DFT results

Q: What does rev-vdW-DF2 give for the reaction SiH2I2* → SiHI2* + H* on Ni/Si-terminated NiSi(111) precovered with 6.9 Cl per nm² (1.16 nm² cell) (remark: this method missed its lab check on clean surfaces' barriers; it may split as it lands)?
A: The activation barrier relative to the adsorbed reactant is 0.80 eV.

Task: estimate the r2SCAN+rVV10 result for one NH3 molecule in GeS$_2$ (amorphous) (one amorphous cell, at the diffusion path's bottleneck, nearest atom 2.59 Å from its center in the gas-free matrix, minimum penetrant–matrix distance H–S 2.41 Å) (remark: a learned potential made the glass; one of the path's saddles is unconfirmed, so the barrier may be too low; a lower path may be missing).
Answer: jump length across the barrier 3.0 Å, max. net displacement of a matrix atom in the diffusion jump 0.5 Å, migration energy E$_m$ for that individual jump from its shallower side, computed with coarser settings 0.08 eV and saddle-point energy of that single hop relative to its lower-energy endpoint (lower-precision settings) 0.61 eV

Task: estimate the DFT (r2SCAN) result for Se-doped InN (P63mc, 1.39% of N sites substituted, 4.5×10²⁰ cm⁻³) (neutral dopants arranged periodically, fixed undoped r2SCAN cell, without spin-orbit interaction) (remark: the same calculation in HSE06 missed its lab check).
Answer: optical band gap widening (undoped host, same electron concentration, jellium background) 1.351 eV, optical effective mass m*$_{opt}$ of the dopant-free host with as many extra electrons and a uniform neutralizing background 0.334 mₑ and unscreened free-carrier plasma energy of the undoped crystal with as many electrons and a uniform neutralising background 1.36 eV

Q: What does B3LYP-D4/C-PCM with no outer waters give for the [Pb(SO$_4$)(OH)(H$_2$O)]⁻ anion in water (distorted trigonal pyramidal, singlet, ligand bound by 1 sulfuryl O; ligand, in any protonation state: sulfate)?
A: The highest normal-mode frequency (harmonic) is 3792 1/cm.

Q: What does RPBE on rescaled r2SCAN geometries give for a freestanding (100) thin film (t = 0.22 nm) of tantalum monocarbide (Fm$\bar{3}$m, cubic) (1-atomic-layer slab, [011] transport direction, 300 K) (remark: not checked against measurements)?
A: The Sharvin conductance per unit width is 1.75 G₀/nm, the ballistic conductance per unit cross-sectional area is 0.603 ×10¹⁵ S/m², the area-normalized ballistic conductance relative to bulk is 0.570, the bulk-normalized conductivity (CRTA, same τ as bulk) is 0.307 and the ratio of majority-spin to total ballistic conductance is 90 %.

Task: estimate the DFT (r2SCAN) result for a freestanding (10$\bar{1}$0) thin film (t = 1.2 nm) of Al$_3$Ir (P6$_3$/mmc, hexagonal) (thickness 10 atomic layers, two Al-terminated surfaces, T = 300 K, I ∥ [1$\bar{2}$10]) (remark: not checked against measurements; partly reconstructed from the ideal cut).
Answer: Sharvin conductance per unit width 5.09 G₀/nm, ballistic conductance per unit cross-sectional area 0.328 ×10¹⁵ S/m², area-normalized ballistic conductance relative to bulk 1.40 and bulk-normalized conductivity (CRTA, same τ as bulk) 1.30

Task: estimate the DFT (r2SCAN) result for Au at the Σ19 (116)[1$\bar{1}$0] STGB in bcc Mo (one impurity atom per 0.61 nm²) (remark: not checked against measurements).
Answer: segregation energy to the free surface, referenced to a substitutional solute in bulk Mo, without solute migration to another surface site after cleavage (negative favours segregation) -2.06 eV

Task: estimate the r2SCAN+rVV10 result for an F atom (in F5W; bonded to W, and to Al of the surface; F-W 2.12 Å, F-surface Al 1.78 Å) of reacted WF6 (split into F5W (on Al and O) and F (on Al)) on bare a-Al$_2$O$_3$ surface (adsorbate coverage of 0.90 per nm²) (remark: one small patch, and a learned potential made the glass; other products may be lower).
Answer: height h above the top non-H atom of the adsorbate-free slab 1.4 Å

Task: estimate the r2SCAN+rVV10 result for the reaction B-O-H* + SiCl4 → B-O-SiCl3* + HCl (next cycle's ligand exchange; following O-H* + BCl3 → O-BCl2* + HCl and then O-BCl2* + H2O → O-BCl(OH)* + HCl and then O-BCl(OH)* + H2O → O-B(OH)2* + HCl; the grafted B is bonded to one O of the surface) on low-cristobalite SiO$_2$(101) carrying 4.9 single (Q³) SiOH groups per 100 Å² (1.63 nm² supercell).
Answer: ZPE correction to the activation energy relative to the adsorbed state -0.05 eV, ZPE correction to the TS energy (relative to separated reactants) -0.04 eV, ZPE correction to E$_{ads}$ (before reaction) 0.01 eV and zero-point energy correction to the reaction energy (separated reactants to separated products) -0.13 eV

Task: estimate the harmonic transition-state theory on RPBE//rev-vdW-DF2 result for the reaction of adsorbed ZrBr4 with adsorbed AlCl3 to adsorbed AlBrCl3 and adsorbed ZrBr3 on Al-terminated D0₂₃-ZrAl3(110) (remark: a lower path, on which other bonds change too, may exist; a reactant or product has no intact minimum).
Answer: log10 of the forward reaction rate per site in s⁻¹ at unit coverages and 200 °C -11.5, log10 of the forward reaction rate per site in s⁻¹ at unit coverages and 300 °C -7.2 and log10 of the forward reaction rate per site in s⁻¹ at unit coverages and 400 °C -4.2

Task: estimate the HSE06 on r2SCAN+rVV10 geometries result for In/Y co-doped rocksalt AlN with 12.5% In and 12.5% Y on the cation sites (zero stress, one Al$_{36}$In$_6$Y$_6$N$_{48}$ special quasirandom structure (SQS)) (remark: the same calculation in r2SCAN+rVV10 missed its lab check).
Answer: energy relative to the wurtzite phase 412.3 meV per formula unit

Task: estimate the PBE0-D3(BJ) on r2SCAN+rVV10 geometries result for the reaction Si-O + NH3 → Si-NH2 + H-O of one molecule with one Si-O bond in non-crystalline SiOₓ of composition x = 1.5 (Si$_{44}$O$_{66}$ cell) (for one representative 1.61 Å Si–O bond, attacked Si coordinated by 4 O, leaving O by 2 Si, Si–O–Si angle 165°) (remark: barely checked against measurements; the glass is a bond-switching model; probably about 0.2 eV too low, to judge by coupled cluster on molecules).
Answer: E$_{TS}$ (vs. free gas + empty glass) 2.00 eV

Task: estimate the harmonic transition-state theory on rev-vdW-DF2 result for the reaction Zr(MeCp)(CH3)* → Zr(CH3)* + (MeCp)* on Si-terminated ZrSi2(021) (axes c < a < b) (remark: this method missed its lab check on barriers; no saddle was found on the path).
Answer: log10 of the forward rate constant in s⁻¹ at 200 °C -3.8, log10 of the forward rate constant in s⁻¹ at 300 °C -0.4, log10 of the forward rate constant in s⁻¹ at 400 °C 2.0 and log10 of the reverse rate constant in s⁻¹ at 300 °C, per site at unit coverages 7.7

Task: estimate the DFT (r2SCAN) result for Al on Sc's site next to a vacancy of O in cubic Sc2O3 (Ia-3) (charge 0, on the Sc site with 6 O at 2.12 Å) (remark: the vacancy's electrons may be shared out unevenly).
Answer: average partial charge from Bader analysis of 2 oxygen atoms 2.0 Å away from the defect center -1.50 e, average partial charge from Bader analysis of 2 oxygen atoms 2.4 Å away from the defect center -1.47 e, net Bader charge of one scandium atom located 2.5 Å from the center of the defect, for the lower-valued of 2 kinds of site there 1.56 e, Sc QTAIM charge (single atom, 2.5 Å from the defect centre, higher-valued of 2 site types there) 1.81 e, Bader charge on a single Sc atom at 2.9 Å from the defect centre 1.85 e and Bader charge on a single O atom at 3.0 Å from the defect centre -1.47 e

Task: estimate the TASK result for an O vacancy near the interface of nitrided SiO2 on Si(001) (2.7 Å into the amorphous SiO2 from interface 1, at a site bonded to 2 Si) (remark: one site in one model; one charge is only metastable; the same calculation in HSE06 missed its lab check).
Answer: +2/+1 CTL with respect to the VBM of Si -1.49 eV, +2/0 CTL with respect to the VBM of Si -1.66 eV and +1/0 CTL with respect to the VBM of Si -1.83 eV

Task: estimate the r2SCAN+rVV10 result for the reaction N-H* + Ti(NMe2)4 → N-Ti(NMe2)3* + HNMe2 (first ligand exchange) on NH$_2$- and H-passivated Si(100)-2×1 with one of each per dimer, lined up on opposite sides of the dimer row (1.18 nm² supercell).
Answer: saddle-point distance R(H···N) of the bond formed in the reaction 1.31 Å, saddle-point distance R(Ti···N) of the bond formed in the reaction 2.34 Å, TS bond length of the scissile N-H bond 1.29 Å, TS bond length of the scissile Ti-N bond 2.11 Å and TS imaginary frequency (lower bound) 1219 1/cm

Task: estimate the rev-vdW-DF2 result for the band of the bend of CH bonded to two C and N (mixed with the rock of CH3 bonded to C; the lower in wavenumber of 2 such; 2 modes per cell) at the reacting site after the step SiH3(NiPr2) → SiH3* + NiPr2* on Ru(0001) (clean) (cell area 1.0 nm²) (remark: such values missed their lab check in r2SCAN+rVV10; the product may have lower forms).
Answer: harmonic band position averaged over modes with intensities as weights 1214 1/cm

Task: estimate the DD-r2SCAN result for N in an interstitial position in ordered Hf$_{0.5}$Zr$_{0.5}$O$_2$ (Pc, monoclinic) (spin magnetic moments of 1 and 0 μB in charge states +2 and +1, respectively, metastable in charge state +1) (remark: such barriers missed their lab check, and real ones can be far lower).
Answer: E$_b$ (Marcus), electron capture, q = +2 1.09 eV

Q: What does LAK on r2SCAN geometries give for BP (F-43m) at 3.12% Si occupancy of the P site (1.3×10²¹ Si atoms per cm³) (neutral dopants arranged periodically, fixed undoped r2SCAN cell, without spin-orbit interaction) (remark: the same calculation in HSE06 missed its lab check)?
A: The hole conductivity effective mass is 0.434 mₑ and the unscreened plasma frequency is 2.06 eV.

Q: What does r2SCAN+rVV10 give for a free-standing (100) film of 6 cation layers cut from β (C2/m) Ga2O3 (indexed on a 12.2 × 3.0 × 5.8 Å cell, 2×1 cell, bare, doped with 1 Si for Ga and 1 N for O per 35 Å² cell, dopants in the outermost cation layer) (remark: not checked against measurements)?
A: The solution energy (taking up α-cristobalite and NH3 and giving off β-Ga2O3 and H2O) is 2.276 eV per Si and the vacuum-level step change ΔΔE_vac (doped minus undoped, dopant side minus opposite side) is 0.61 eV.

Task: estimate the DFT (r2SCAN) result for a Ga atom (neighbours O at 1.89, 1.90, 1.94, 1.98 and 2.08 Å; nearest metal Zn at 3.20 Å; 2.57 Å from the defect) at interstitial H (charge +1; as a hydroxyl; nearest metals Zn at 2.3 Å, Ga at 2.4 Å, Zn at 2.5 Å, Ga at 2.6 Å and Zn at 3.1 Å) in a-InGaZnO (In:Ga:Zn = 1:1:4) (remark: such values missed their lab check; a learned potential made the glass; includes a lasting rearrangement of the glass; the sign means little, as η is near 1).
Answer: ⁷¹Ga quadrupole coupling constant (C_Q) -7.6 MHz and electric-field-gradient (EFG) asymmetry η 0.93

Task: estimate the ωB97X-D3(BJ) result for the transition state of the gas-phase insertion SiHCl3 + GeH2 → GeH2ClSiHCl2 (singlet path).
Answer: breaking silicon–chlorine bond distance 2.14 Å, Si–Cl Mayer BO (bond being broken) 0.92, incipient Si–Ge bond distance 2.73 Å, BO_Mayer(Si–Ge) of the forming bond 0.44, incipient Ge–Cl bond distance 2.53 Å and BO_Mayer(Ge–Cl) of the forming bond 0.39

Task: estimate the DFT-PBEsol result for a single Au adatom at a close-packed step on vicinal Ir(100) (remark: the same calculation in r2SCAN+rVV10 missed its lab check on metal adatoms).
Answer: adatom adsorption energy at the lower step edge, referenced to the isolated atom (negative if bound) -4.240 eV

Q: What does TASK give for an O vacancy with added 2 F near the interface of nitrided SiO2 on the polar faces of 4H-SiC (0.6 Å from interface 2 on the nitrided amorphous SiO$_2$ side, C face (000$\bar{1}$) of 4H-SiC) (remark: one site in one model; shallow levels aren't counted; its rebonding leaves an atom further out short of a bond; its depth differs with its charge)?
A: The stable charge q for a Fermi energy at the 4H-SiC conduction-band edge is -2 e.

Q: What does r2SCAN with a full core hole give for an O atom (neighbours Zn at 2.13 Å (which has 4 O), In at 2.16 Å (6 O), In at 2.16 Å (5 O), In at 2.24 Å (6 O); 1.73 Å from the defect) at an O vacancy (charge +2; the missing O was bonded to 3 In and 1 Zn; nearest metals Zn at 2.0 Å, In at 2.4 Å, In at 2.5 Å, In at 2.6 Å and In at 3.3 Å) in amorphous In-Zn-O with In:Zn = 2:1 (spectrum broadened by 1 eV, photon energies calibrated using the experimental ZnO peak) (remark: not checked against measurements; a learned potential made the glass)?
A: The maximum cross-section σ$_{max}$ of the 1st of 3 O K-edge absorption peaks is 1.12 Mb, the O K-edge XAS peak cross-section (peak 2 of 3) is 0.74 Mb and the O K-edge XANES intensity at the top of peak 3 of 3 (as a cross section) is 0.47 Mb.

Task: estimate the DD-PBE0 on HSE06 geometries result for the Mg-C pair (Mg$_\text{Si}$–C$_\text{N}$) in β-silicon nitride (charge 0, spin 1/2, on the N site with 3 Si at a mean 1.73 Å, about C1 symmetry, nucleus: Si with 3 N at 1.71 to 1.73 Å and 1 C at 1.91 Å, 1.91 Å from the atom with the most spin, the lower in isotropic coupling's size of 2 such) (remark: the isotropic part lacks core polarization).
Answer: A$_{iso}$(²⁹Si) 16.1 MHz and anisotropic ²⁹Si hyperfine constant b (A∥ = a + 2b) -2.08 MHz

Task: estimate the r2SCAN+rVV10 result for the etch step *TiF + HCl(g) → *TiF-Cl + H (on 1 O) (HCl splitting its H-Cl bond) on (001) face of fluorinated anatase TiO$_2$ with a terminal F coverage of 4.7 per nm² (1.28 nm² surface cell) (remark: the saddle covers only a later part of the step).
Answer: net Bader charge on the reacting Ti atom at the saddle point 2.37 e, net Bader charge on the reacting O atom at the saddle point -1.17 e, net Bader charge on the reacting Cl atom at the saddle point -0.44 e and net Bader charge on the reacting H atom at the saddle point 0.45 e

Q: What does DFT (r2SCAN) give for an O atom (bonded to 1 In, 1 Ga and 1 Zn; 2.66 Å from the defect) at an O vacancy with one H 2.4 Å away (charge -1; as H on metal; the missing O was bonded to 1 In, 1 Ga and 2 Zn; the metals nearest to the vacant site are In at 1.7 Å, In at 1.9 Å, Ga at 2.5 Å, In at 2.5 Å and In at 3.4 Å) in a-InGaZnO (In:Ga:Zn = 3:2:1) (remark: such values missed their lab check; a learned potential made the glass; it may ionize in a larger cell; metals trap two of the electrons, and in HSE06 such forms are almost never as stable as charge +1)?
A: The electric quadrupole coupling constant C_Q of the O-17 nucleus is -4.49 MHz and the electric-field-gradient (EFG) asymmetry η is 0.71.

Task: estimate the optB86b-vdW result for 2L MoSi$_2$N$_4$ (parallel, AbBcBbA BcCaCcB) (under -4% biaxial strain, stacking listed bottom to top, anions in uppercase) (remark: not checked against measurements).
Answer: interlayer distance between facing atomic planes 2.986 Å, change in electrostatic potential from the bottom vacuum to the top vacuum 85.1 mV, rigid-layer shear (C) mode frequency 15.5 1/cm, interlayer breathing frequency ω$_{LB}$ in the rigid-layer model 32.5 1/cm and electrostatic potential offset Δφ of the upper layer relative to the lower (averaged over atomic positions) 82.8 mV

Task: estimate the HSE06 (relaxed in HSE06) result for interstitial H in amorphous InGaZnO4 of low density (4.75 g/cm³) (168-atom sample no. 3, Fermi level at the conduction band minimum, against ½H2) (remark: a learned potential made the glass; not checked against measurements).
Answer: E$_{form}$ at the most stable site (OH beside 2 trapped e⁻, q = -1) -0.32 eV

Task: estimate the PBEsol ΔSCF on HSE06 geometries result for an N atom (bonded to 4 Ga at 1.92 to 1.97 Å; 3.2 Å from the defect's centre; 3.5 Å into the GaN from the interface at the N face (000-1) of GaN) at an N vacancy (charge -1; 3.6 Å into the GaN from the interface at the N face (000-1) of GaN) in a stack of commensurately strained Al$_{0.25}$Ga$_{0.75}$N on (0001) GaN (remark: atoms' shifts narrowly missed their lab check; one small model of the interface; the alloy is an ordered stand-in).
Answer: N 1s binding energy shift with respect to the same atom without the defect -0.57 eV, N 1s ΔBE, initial-state part (with defect minus without, same atom) -0.44 eV and N 1s ΔBE, final-state part (with defect minus without, same atom) -0.13 eV

Q: What does r2SCAN+rVV10 give for the band of the C-C stretch of C bonded to three C and Ru (mixed with the antisymmetric deformation of CH3 bonded to C; one mode per cell) at the reacting site after the step Ru(dmbd)(CO)3 → Ru(dmbd)(CO)2* + CO* (dmbd = 2,3-dimethylbutadiene) on W(110) (clean) (cell area 1.1 nm²) (remark: not checked against measurements; the product may have lower forms)?
A: The IR intensity per cell with the field normal to the surface is 5.5 km/mol.